DFT results

- orthorhombic Ca2TiO4 in Fddd, #70: r2SCAN meta-GGA bulk over shear modulus 2.45, longitudinal sound speed 6.83 km/s, transverse sound speed 3.51 km/s, mean sound speed 3.93 km/s, Debye temperature 482 K, minimum lattice thermal conductivity 1.3 W/(m K)
- tetragonal ordered YNi2As0.5P1.5 in P-4m2, #115: r2SCAN meta-GGA (remark: metallic, and in good metals electrons carry most of the heat) bulk over shear modulus 2.35, longitudinal sound speed 5.96 km/s, transverse sound speed 3.11 km/s, mean sound speed 3.48 km/s, Debye temperature 424 K, minimum lattice thermal conductivity 1.1 W/(m K)
- monoclinic KRe2O4F7 in P2/c, #13: r2SCAN+rVV10 bulk over shear modulus 1.52, longitudinal sound speed 2.80 km/s, transverse sound speed 1.66 km/s, mean sound speed 1.84 km/s, Debye temperature 229 K, minimum lattice thermal conductivity 0.59 W/(m K)
- orthorhombic strontium thiogallate in Fddd, #70: r2SCAN meta-GGA bulk over shear modulus 1.69, longitudinal sound speed 4.64 km/s, transverse sound speed 2.67 km/s, mean sound speed 2.96 km/s, Debye temperature 307 K, minimum lattice thermal conductivity 0.67 W/(m K)
- hexagonal LaMg2ZnP3 in P6_3/mmc, #194: r2SCAN meta-GGA bulk over shear modulus 1.73, longitudinal sound speed 5.78 km/s, transverse sound speed 3.30 km/s, mean sound speed 3.67 km/s, Debye temperature 385 K, minimum lattice thermal conductivity 0.86 W/(m K)
- orthorhombic Cs4U2V2O13 in Pmmn, #59: r2SCAN meta-GGA bulk over shear modulus 1.83, longitudinal sound speed 3.33 km/s, transverse sound speed 1.87 km/s, mean sound speed 2.08 km/s, Debye temperature 230 K, minimum lattice thermal conductivity 0.54 W/(m K)
- hexagonal RbAgSe in P6_3/mmc, #194: r2SCAN+rVV10 bulk over shear modulus 1.75, longitudinal sound speed 3.36 km/s, transverse sound speed 1.91 km/s, mean sound speed 2.13 km/s, Debye temperature 207 K, minimum lattice thermal conductivity 0.43 W/(m K)
- tetragonal SrMnRhP2 in I-4m2, #119: r2SCAN meta-GGA (remark: metallic, and in good metals electrons carry most of the heat) bulk over shear modulus 1.92, longitudinal sound speed 4.80 km/s, transverse sound speed 2.66 km/s, mean sound speed 2.96 km/s, Debye temperature 334 K, minimum lattice thermal conductivity 0.81 W/(m K)